DFT results

HSE06 gives interstitial H in Cu2O (Pn-3m) (in its lowest form at each charge) (remark: not checked against measurements) a relaxation volume (charge 0) of 2.6 Å³.
RPBE-D3//r²SCAN+rVV10 predicts that adsorbed O2 on a dried amorphous SiO2 surface having strained, exposed Si atoms and 1.4 free OH groups per nm² (undissociated, 0.69 molecules/nm²) (remark: the same calculation in r2SCAN+rVV10 missed its lab check; one small patch, and a learned potential made the glass; the surface is metastable, as it has a lower form) has an adsorption energy (negative if bound) of -0.12 eV.
CCSD(T)//ωB97X-D3(BJ) gives gaseous GeI2 (name: diiodogermylene) (remark: not checked against measurements; probably a little low, as the bonds to iodine come out too short) a vertical electron affinity of 1.62 eV and an anion vertical detachment energy of 1.94 eV.
RPBE//rev-vdW-DF2 gives the reaction Sc(MeCp)3(g) + 3/2 [AlCl3]2(g) + 3 H2(g) → Al3Sc(s) + 3 cyclo[C(CH2)CHCHCHCH](g) + 9 HCl(g) (remark: this method missed its lab check, putting depositions too far uphill) an electronic reaction energy of 14.37 eV, a reaction free energy with each gas at 1 bar (200 °C) of 9.27 eV, a reaction free energy with each gas at 1 bar (300 °C) of 8.32 eV and a reaction free energy with each gas at 1 bar (400 °C) of 7.38 eV.
PBEsol predicts that polar orthorhombic (Pca21) ZrO2 ((001) film at -1% biaxial strain, uniform polarization reversal with the polar and spacer layers swapping roles) (remark: not checked against measurements) has a switching barrier of 43.4 meV per formula unit and a spontaneous polarization (half the charge switched along c) of 57.8 μC/cm².
LAK + Boltzmann transport with a constant relaxation time gives SrAg (Pnma) (r²SCAN geometry, b < c < a setting) (remark: the same calculation in r2SCAN missed its lab check on Hall coefficients for a constant mean free path) an ordinary weak-field Hall coefficient at 295 K (negative if electron-like) (field along a) of 3.66 ×10⁻¹⁰ m³/C, an ordinary weak-field Hall coefficient at 295 K (negative if electron-like) (field along b) of -0.825 ×10⁻¹⁰ m³/C, an ordinary weak-field Hall coefficient at 295 K (negative if electron-like) (field along c) of 1.95 ×10⁻¹⁰ m³/C and an ordinary weak-field Hall coefficient at 295 K (negative if electron-like) (averaged over directions) of 1.59 ×10⁻¹⁰ m³/C.
LAK + a Boltzmann-Landauer line model predicts that a polycrystalline fcc Al metallization line with a 1 nm insulating liner (trench twice as deep as wide, 295 K, diffuse walls, grain length three times the conductor's width) (remark: not checked against measurements; some of the line model's inputs missed their lab checks) has a resistance per length (12 nm wide trench) of 317 Ω/μm.
LAK ΔSCF on r²SCAN geometries predicts that a Hf atom (bonded to 5 O at 1.99 to 2.19 Å and 1 F at 2.02 Å; bonded to the added F; 3.6 Å into the monoclinic HfO2(010) from the electrode's outer plane) at interstitial F (2.6 Å into the monoclinic HfO2(010) from the electrode's outer plane) in a stack of monoclinic HfO2(010) sandwiched between TiN(001) electrodes with an excess of 3.7 O atoms/nm² (remark: atoms' shifts narrowly missed their lab check; one small model of the interface; includes a wider rearrangement of the stack; the oxide's binding energies are probably too high) has a difference of the Hf 4f binding energy from that of gaseous HfF4 (the solid's counted from the Fermi level, and the gas's from the vacuum level) of -8.63 eV.
r²SCAN+rVV10 predicts that CCl4/Cu(111), clean surface (undissociated, 1.14 molecules/nm²) (remark: at best metastable, as a reacted form is lower in r2SCAN+rVV10) has a net Bader charge on the adsorbate of -0.10 e and a work function change on adsorption of -0.78 eV.
r²SCAN predicts that a Zn atom (bonded to 5 O; 3.88 Å from the defect) at interstitial H (charge -1; as H on metal; nearest metals Ga at 1.6 Å, Ga at 2.4 Å, Zn at 2.4 Å, Zn at 2.9 Å and In at 3.2 Å) in amorphous 5:1:6 indium-gallium-zinc oxide (remark: not checked against measurements; a learned potential made the glass; usually not the lowest form at this charge; without the cell's charged background, about 0.2 eV higher per unit of positive charge; with the core hole its sign may differ) has an initial-state Zn 1s binding-energy shift (relative to its element's mean in the defect-free film) of -0.06 eV and an initial-state Zn 1s binding-energy shift (relative to the same atom without the defect) of 0.13 eV.
harmonic transition-state theory on RPBE//rev-vdW-DF2 predicts that RuF* → Ru* + F* on O-precovered Ru(0001) (11.8 O/nm²) (surface cell area 1.02 nm²) has a log10 of the forward rate constant in s⁻¹ (200 °C) of -1.5, a log10 of the forward rate constant in s⁻¹ (300 °C) of 1.0 and a log10 of the forward rate constant in s⁻¹ (400 °C) of 2.8.
LAK on r²SCAN geometries gives Ca-substituted InGaZnO4 (R3m, 25% of the Zn sublattice, 3.1×10²¹ cm⁻³) (host crystal with unmixed Ga and Zn layers at its undoped r2SCAN lattice constants, regularly spaced neutral dopants, without spin-orbit effects) (remark: not checked against measurements) a band velocity relative to the undoped band's (corrected for the array's band folding, conduction band, at the level that one electron per dopant would reach) of 1, a spectral weight kept by the unfolded band (conduction band, at the level that one electron per dopant would reach) of 94 %, a share of the band on Ca (conduction band, at the level that one electron per dopant would reach) of 0.7 % and a share of the band on the replaced atom before doping (conduction band, at the level that one electron per dopant would reach) of 2.0 %.